Calculated properties

1. AgAl3As2Te2 (P-4m2, tetragonal), Sr on the Ag site: HSE06 transition level above valence band (+1/0) 1.48 eV, transition level below conduction band (+1/0) 0.06 eV
2. LiAuF4 (C2/c, monoclinic), Cu interstitial: r2SCAN with HSE06 band edges transition level above valence band (+2/+1) 1.25 eV, transition level below conduction band (+2/+1) 3.08 eV, transition level above valence band (+1/0) 2.71 eV, transition level below conduction band (+1/0) 1.62 eV, transition level above valence band (0/-1) 3.23 eV, transition level below conduction band (0/-1) 1.10 eV